Calculated properties

C11H15N3O3 (P-1) / r2SCAN+rVV10 / energy of formation: -0.28 eV/atom
tetragonal CuAg2 (P4/nmm) / DFT-r2SCAN / colour CIELAB (L*): 92 / colour CIELAB (a*): 2 / colour CIELAB (b*): 13 / colour CIELAB (C*): 13